V3SiC [Cmcm] by r2SCAN → occupation n_3d per V atom 4.0, V 3d-band center vs. EF (occupied states) -2.48 eV, occupation n_3p per Si atom 3.0, Si 3p-band center vs. EF (occupied states) -3.90 eV, occupation n_2p per C atom 3.3, C 2p-band center vs. EF (occupied states) -4.57 eV
Ni₄MgLa₂Sb₃ [P4̄m2] by r2SCAN → Re(ε) at 633 nm 4.5, Im(ε) at 633 nm 15
Cu₂SrAs₂ [P4/nmm] by r2SCAN → bulk resistivity times mean free path along the axis where the product is largest 52.6 ×10⁻¹⁶ Ω m²
Pd₉MnLa₂ [P4/mmm] by r2SCAN → total magnetic moment per atom 0.0 μB/atom
Pt₂Li₆O₇ [P1̄] by r2SCAN + SOC → spin splitting ΔEVB 0.00 meV, linear spin-splitting coefficient for holes 0.00 eV Å, spin-orbit-induced spin splitting in the conduction band 0.00 meV, spin-splitting strength α in the conduction band 0.00 eV Å
Co₈HfSc₃ [R3m] by r2SCAN → N(EF) 0.96 per eV per atom
Sn₃Mg₄ [Immm] by r2SCAN → unscreened free-carrier plasma energy ħω_p 7.68 eV, minimum Drude plasma frequency over polarization directions 6.65 eV, lowest volume plasmon energy Ep 12.69 eV, plasmonic FOM (−Re ε/Im ε) at 633 nm 0.13, solar absorptance at zero transmittance 22 %, T_vis of a 10 nm film 12 %
RhTl₃Cl₇ [Cm] by r2SCAN+rVV10 → Fermi-level DOS projected onto Tl 6s orbitals (per eV per Tl atom) 0.64, Fermi-level DOS projected onto Tl 6p orbitals (per eV per Tl atom) 0.039, Fermi-level DOS projected onto Rh 4d orbitals (per eV per Rh atom) 1.35, Fermi-level DOS projected onto Cl 3p orbitals (per eV per Cl atom) 0.52
HfTa5C4 [C2/m] by r2SCAN → Ta–C nearest-neighbor distance 2.18 Å, Hf–C nearest-neighbor distance 2.25 Å
Nb₄BaO₆ [P4/mmm] by r2SCAN → spectral position of the reflectivity minimum 470 nm, reflectance R(λ_dip) 29 %
Ru₅MoY₂B₂ [P4/mbm] by r2SCAN → occupation n_4d per Y atom 2.1, Y 4d-band center vs. EF (occupied states) -2.55 eV, occupation n_4d per Mo atom 5.0, Mo 4d-band center vs. EF (occupied states) -2.97 eV, occupation n_4d per Ru atom 7.3, Ru 4d-band center vs. EF (occupied states) -2.41 eV
Pt₉Fe₂Sc [P4/mmm] by r2SCAN (remark: metallic, and in good metals electrons carry most of the heat) → K/μ 2.49, speed of longitudinal sound waves 4.56 km s⁻¹, shear wave velocity 2.33 km s⁻¹, Debye velocity 2.61 km s⁻¹, ΘD 315 K, minimum lattice thermal conductivity κ_min 0.84 W/m·K